{"compound": "am-InGaZnO4", "system": "O atom (bonded to 4 In at 2.09 to 2.32 Å), defect-free, melt-quenched sample 3", "method": "r²SCAN with semicore states", "remark": "such values missed their lab check; a learned potential made the glass", "oxygen-17 quadrupolar coupling C_Q [MHz]": 3.73}